Computed values

compound & system & theory & remark & result \\
\hline
amorphous MoO$_{3}$ with 4.1 × 10¹⁴ OH/cm² (model of Mo native oxide) & reaction C6H6N* + H* → aniline at a full inhibitor layer of aniline (bound by aniline + OH* → C6H6N* + H2O; 2.7 per nm²), slab cell with a surface area of 1.46 nm² & optB88-vdW//r2SCAN+rVV10 & r2SCAN+rVV10 missed its lab check on layers' densities and losses; a structure isn't fully relaxed; one patch of a glass that a learned potential made & reaction energy (to the separated products) 0.93 eV \\
W(110), with half a layer of O in threefold hollows (2×1) & reaction H2 → H* + H* (on the surface's metal atoms), 1.13 nm² cell & optB88-vdW//r2SCAN+rVV10 & not checked against measurements & reaction energy (from the separated reactants to the adsorbed products) -0.78 eV \\